| Compound | Symmetry | System | Theory | Total spin magnetic moment of the cell [Bohr magnetons] | Maximum atom-resolved spin moment [Bohr magnetons] |
|---|---|---|---|---|---|
| fergusonite LuTaO4 | #15 | Ru atom occupying a Lu lattice site (Ru_Lu), 1 in 4 | r2SCAN | 1 | 0.739 |
| CaPb2O2Cl2 | - | neutral Cl vacancy in a sheet, 35-atom cell | LDA | 1 | 0.291 |